r2SCAN+rVV10 predicts that YFe in R-3m, rhombohedral has a density of 5.22 g/cm³, an energy above competing phases of 170 meV/atom, a cohesive energy of 4.47 eV/atom and a states at Fermi level of 0.86 per eV per atom.

r2SCAN+rVV10 predicts that Th3TlC in Pm-3m, cubic has a density of 11.60 g/cm³, an energy above competing phases of 28 meV/atom, a cohesive energy of 6.14 eV/atom and a states at Fermi level of 0.86 per eV per atom.

r2SCAN+rVV10 predicts that MgTiPt2 in Fm-3m, cubic has a density of 12.41 g/cm³, an energy above competing phases of 51 meV/atom, a cohesive energy of 5.62 eV/atom and a states at Fermi level of 0.63 per eV per atom.

r2SCAN meta-GGA predicts that Tb4Pt3Zn in Pm, monoclinic has a density of 11.92 g/cm³, an energy above competing phases of -5 meV/atom and a states at Fermi level of 0.61 per eV per atom.